Computed values

Q: What does r2SCAN+rVV10 give for a free-standing (101) film of 8 cation layers cut from polar orthorhombic (Pca21) HfO2 (polar axis c, with 1 NH3 taken up on each face per 36 Å² cell) (remark: not checked against measurements; it may have no barrier to the lower form; only metastable)?
A: The mean bond length of NH2 bound to 1 cation (at the polarization's negative face) is 2.03 Å, the mean Bader charge of NH2 bound to 1 cation (at the polarization's negative face) is -0.57 e, the mean bond length of O bound to 3 cations (at the polarization's negative face) is 2.09 Å, the mean Bader charge of O bound to 3 cations (at the polarization's negative face) is -1.30 e, the mean bond length of OH bound to 1 cation (at the polarization's negative face) is 1.95 Å and the mean Bader charge of OH bound to 1 cation (at the polarization's negative face) is -0.64 e.